First-principles data

Compound, Space group, Functional, Remark, ΔE_mix vs. P-3m1 Na3HF2 and P-3m1 Na3HCl2 [meV atom⁻¹]
Na3HClF, C2/m, SevenNet-l3i5 (machine-learned potential), doubtful: the cell and its end members may not have kept one structure, 51.32